A self-trapped hole (STH) in ordered CuAlTe1.5Se0.5 in #5 was studied in r2SCAN+rVV10 (remark: no self-trapped carrier was found), where its self-trapping energy equals 0.00 eV.
Within r2SCAN, a self-trapped hole in BaSi7P10 in P1 (remark: no self-trapped carrier was found) is found to have a self-trapping energy of 0.00 eV.